First-principles data

- interstitial H in amorphous In-Ga oxide (In:Ga = 3:1), charge +1, as a hydroxyl whose O is bonded to In at 2.19 Å, In at 2.21 Å, with the next O 2.05 Å from H: r2SCAN (remark: a learned potential made the glass; this method's wavenumbers just missed their lab check) harmonic vibrational frequency of the O-H stretch 3621 cm-1, r(O–H) 0.972 Å, net charge on H by Bader partitioning 0.58 e
- H_i in a melt-quenched a-InGaZnO4 model, dT/dt = -3 K/ps during the quench, charge +1, as a hydroxyl whose O is bonded to Zn at 1.94 Å, In at 2.11 Å, with the next O 1.7 Å from H: r2SCAN (remark: a learned potential made the glass; this method's wavenumbers just missed their lab check) harmonic vibrational frequency of the O-H stretch 3201 cm-1, r(O–H) 0.990 Å, net charge on H by Bader partitioning 0.63 e